Simulation summary

orthorhombic CsTmZnTe3 (Cmcm, No. 63) was studied in PBE, where its formation enthalpy equals -1.09 eV atom⁻¹. orthorhombic K4Nb2Mo3O16 (Fmm2, No. 42) was studied in r2SCAN, where its formation enthalpy equals -2.37 eV atom⁻¹.